Computed values

Q: What does DFT (r2SCAN) give for hexagonal Sr-Zn-Sn compound Sr₂Zn₆Sn₃ (P6̄2m)?
A: The Zn 3d orbital occupancy per atom is 10, the normalized first moment of the occupied Zn 3d projected density of states about EF is -7.60 eV, the Sn 5s orbital occupancy per atom is 1.7, the normalized first moment of the occupied Sn 5s projected density of states about EF is -7.81 eV, the Sn 5p orbital occupancy per atom is 4.1 and the normalized first moment of the occupied Sn 5p projected density of states about EF is -2.64 eV.

Q: What does r2SCAN+U+rVV10 give for monoclinic Rb₂KNiBr₆ (rubidium potassium nickel bromide) (P2₁/c)?
A: The magnetic moment on the nickel atom is 1.63 μB.